{"compound": "HfPtS2Se2", "space_group": "Pm", "system": "nanosheet, 1 layer thick", "method": "r2SCAN meta-GGA", "remark": "doubtful", "conduction band minimum below the vacuum level [eV]": 5.22}
{"compound": "ZnSn3O4", "space_group": "I4mm", "system": "sheet, 3 layers", "method": "DFT-LDA", "remark": "doubtful", "conduction band minimum below the vacuum level [eV]": 3.69}
{"compound": "Ce2O3", "system": "(0001) film, about 12 Å thick, with S for the outermost O", "method": "r2SCAN meta-GGA", "conduction band minimum below the vacuum level [eV]": 5.68}
{"compound": "ZnCl2", "space_group": "Pna21", "system": "(100) surface, 9.6 Å film", "method": "HSE06@PBE", "conduction band minimum below the vacuum level [eV]": 3.43}
{"compound": "hexagonal Rb3Sb", "system": "(0001) face, slab thickness = 5.6 Å", "method": "revPBE+D3(BJ)", "conduction band minimum below the vacuum level [eV]": 1.56, "experimental value": "Rb3Sb (cubic): electron affinity = 1.2 eV (p-type photocathode)"}
{"compound": "LaScAl2O6", "space_group": "Imm2", "system": "(100) face, slab thickness = 7.9 Å", "method": "DFT (PBEsol)", "remark": "doubtful: the cell's symmetry or starting geometry may have kept it from a lower structure", "conduction band minimum below the vacuum level [eV]": 3.26}
{"compound": "ordered NaAuTe0.5Se0.5", "space_group": "Amm2", "system": "(010) face, slab thickness = 9.3 Å", "method": "DFT (PBEsol)", "conduction band minimum below the vacuum level [eV]": 3.24}
{"compound": "AlAs", "system": "(110) face, slab thickness = 10.1 Å", "method": "BLYP", "conduction band minimum below the vacuum level [eV]": 4.10, "experimental value": "AlAs (zincblende, F-43m): electron affinity = 3.5 eV (298 K)"}